We ran TASK on an O vacancy with added N near the interface of monoclinic HfO2(001) on amorphous SiO2 (0.2 Å from interface 1, on the monoclinic HfO2 side) (remark: one site in one model; shallow levels aren't counted; includes a wider rearrangement of the stack) and found that its stable charge state with the Fermi level at the VBM of monoclinic HfO2 is 3 e and its thermodynamically stable charge q with E_F at E_C of monoclinic HfO2 is -1 e.